Calculated properties

According to PBEsol, Fe₃PdPt₃Ni₅ (Pmmm, orthorhombic) has a V/N of 12.3 Å³ per atom. At the PBE level, TiVGe₂Si₂ (F222, orthorhombic) (+3.38% shear deformation between [001] and [100]) shows a DOS within ~0.2 eV of EF of 0.357 states/eV per atom. At the PBEsol+D3(BJ) level, Zn₂PCl (P3m1, trigonal) shows a bulk modulus B0 of 61 GPa. At the PBE level, a sheet of Ta3S5Te shows a cell parameter a of 3.375 Å, a b-axis lattice constant of 18.23 Å, a ⟨dNN⟩ of 2.478 Å, a separation of the outermost nuclei along the surface normal of 3.504 Å, a minimum first-shell distance around Ta of 2.378 Å and a distance from Ta to its farthest first-shell neighbor of 2.574 Å. According to PBE, Ru₄Ge₃C (R3, rhombohedral) (remark: doubtful: it includes the strain energy of another functional's geometry) has an E_form of 0.07 eV per atom. According to HSE06@PBE, GeSi2O6 (C2) (+1.6% biaxial strain in the (100) plane) has a calculated E_gap of 6.65 eV. According to LAK, spinel CdGa2O4 (Fd-3m) has a hole conductivity effective mass (directional harmonic mean) of 1.535 m₀. According to r2SCAN, IrSbS (Pmn2₁, orthorhombic) (remark: doubtful: it includes the strain energy of another functional's geometry) has an E_form of -0.55 eV per atom. According to MACE-MPA-0 (machine-learned potential), Fe₇Ni (P6̄m2, hexagonal) (remark: without LO-TO splitting) has a top zone-centre optical mode of 206 cm⁻¹. According to PBEsol, InCu₃O₂ (R3̄m, rhombohedral) (pressurized to 2.5 GPa) has a V/N of 14.8 Å³ per atom. At the SevenNet-l3i5 (machine-learned potential) level, IrCo₂NiGe₂ (P4̄m2, tetragonal) shows an E_form of -0.12 eV per atom. According to PBE, InGaAsSb (Pmm2) (at 4.5 GPa) has a V/N of 27.5 Å³ per atom. According to PBE, NbW₃CrN₅ (P3m1, trigonal) (under biaxial strain of -0.5% in the (0001) plane) has a lattice strain Δd/d0 of the (0001) planes of 0.267 %. At the r²SCAN+D3(BJ)-ATM level, In₂Ga₂AlAs₅ (R3m, rhombohedral) shows a calculated min. direct gap of 0.423 eV. According to revPBE, Fe₃Co₂Ni (P4/mmm, tetragonal) has a magnetic moment per atom of 2.12 μB/atom. At the PBE level, InGaAl₂O₆ (R3, rhombohedral) shows a calculated min. direct gap of 3.170 eV.